Calculated properties

compound  case  functional  remark  result
unsupported (201) nanosheet comprising 7 cationic layers of antipolar Pbca-HfO$_2$  indexed on a 10.0 × 5.2 × 5.0 Å cell, bare  r2SCAN+rVV10  not checked against measurements  mean bond length of O bound to 2 cations (at the surface) 2.04 Å; mean Bader charge of O bound to 2 cations (at the surface) -1.32 e; mean bond length of O bound to 3 cations (at the surface) 2.12 Å; mean Bader charge of O bound to 3 cations (at the surface) -1.31 e
free-standing Hf$_{0.5}$Zr$_{0.5}$O$_2$ slab (parent phase: polar orthorhombic Pca21, orientation: (011), cation layers: 8)  polar axis c, Hf and Zr in alternate planes, 1×2 cell, with 1 × (OH⁻ added on the positive face and H⁺ added on the negative face) per 75 Å² cell  r2SCAN+rVV10  not checked against measurements  mean bond length of O bound to 2 cations (at the polarization's positive face) 2.00 Å; mean Bader charge of O bound to 2 cations (at the polarization's positive face) -1.26 e; mean bond length of O bound to 3 cations (at the polarization's positive face) 2.13 Å; mean Bader charge of O bound to 3 cations (at the polarization's positive face) -1.31 e; mean bond length of O bound to 4 cations (at the polarization's positive face) 2.20 Å; mean Bader charge of O bound to 4 cations (at the polarization's positive face) -1.36 e